BaZn2O3 [Immm] by Boltzmann equation in the hybrid HSE06 -> proportion of lattice thermal conductivity due to interband phonon tunnelling at 300 K (Boltzmann transport, HSE06) 11.00 %, lattice thermal conductivity anisotropy ratio κ_max/κ_min at 300 K (BTE, HSE06) 1.10, HSE06 lattice thermal conductivity along the least conductive direction at 300 K 3.70 W/mK, average phonon broadening relative to mode frequency at 300 K from the BTE with the HSE06 hybrid functional 5.10 %, mean phonon thermal conductivity at 300 K from Boltzmann transport with the HSE06 hybrid functional 3.85 W/mK
calcite LuBO3 by HSE06 hybrid DFT (remark: without LO-TO splitting) -> maximum zone-center phonon frequency (no LO-TO splitting) 1269 cm-1
cubic BaFeO3 [Pm-3m] by r2SCAN meta-GGA -> polarization-dependent reflectance difference (633 nm) 0 points, mean interband contribution to Im ε between 800 and 2500 nm 6.7, average C_abs/V of a small sphere in water (λ = 700–1350 nm) 9.9 μm² per μm³, average C_abs/V of a small sphere in water (λ = 400–700 nm) 30.6 μm² per μm³
HfZrTi2P2 [I4mm], (110) surface by r2SCAN meta-GGA -> electron work function 3.70 eV
laitakarite (Bi4Se3) [R-3m] by HSE06, intrinsic part, bands filled at 300 K -> spin Hall conductivity (HSE06) 375 ħ/e S/cm, σSH (HSE06, spin ∥ spin current) 134 ħ/e S/cm
BaNiO3-type BaTiSe3 by r2SCAN+rVV10 -> crystal density 5.46 g cm⁻³, signed distance to the hull of all other phases (positive above) 5 meV atom⁻¹, cohesive energy (E_coh) 4.82 eV atom⁻¹, total density of states (TDOS) at EF 0.22 per eV per atom
orthorhombic SiSe [Pnma], wavelength: 940, thickness: 600, diameter: 5, bias: 1.2, gap: HSE06, bands: hse06 by HSE06, with r2SCAN's spin-orbit correction -> theoretical band gap energy Eg of the photodiode material 0.92 eV
orthorhombic TiSCl (012) surface [Pmmn] by r2SCAN+rVV10 -> γ_surf 0.30 J/m²